According to binary-encounter-Bethe (BEB) theory on G0W0 levels//ωB97X-D3(BJ), gaseous Ru(EtCp)(dmpd) (name: (2,4-dimethylpentadienyl)(ethylcyclopentadienyl)ruthenium (DER)) (remark: not checked against measurements) has an electron-impact TICS at 50 eV of 43.6 Å², an electron-impact TICS at 70 eV of 45.4 Å², an electron-impact TICS at 100 eV of 43.8 Å², an electron-impact TICS at 200 eV of 34.3 Å², an electron-impact TICS at 500 eV of 20.0 Å² and an electron-impact TICS at 1000 eV of 12.1 Å².